First-principles data

WMoPd4 in P4/mmm, +3% shear strain between [001] and [110]
functional: EAM (force field)
ΔE vs. the undeformed cell: 2.261 meV atom⁻¹
τ: 1.527 GPa

spinel CoCr2O4 in Fd-3m
functional: DFT-r2SCAN
remark: not the ground state
net spin moment: 1.3 μB per atom
measured: saturation moment per atom 0.0257 μB (spinel, 4 K)

Al3PAs2 in Immm
functional: MACE-MPA-0 (machine-learned potential)
VRH shear modulus G: 42.32 GPa
VRH Young's modulus: 109.8 GPa
Poisson's ratio (Hill): 0.298
vL (polycrystal): 5.973 km s⁻¹
transverse wave speed cT in a polycrystalline solid: 3.206 km s⁻¹
θD from elastic constants: 409.8 K

Ir2Ni in P-3m1, -1.5% biaxial strain in the (11-20) plane
functional: N12
near-Fermi-level density of states (DOS, window half-width ≈ 0.2 eV): 1.231 states/eV per atom
average Fermi velocity: 4.129 10⁵ m/s
ΔE vs. the undeformed cell: 11.97 meV atom⁻¹
direction-averaged in-plane stress σip (positive for tension): -9.764 GPa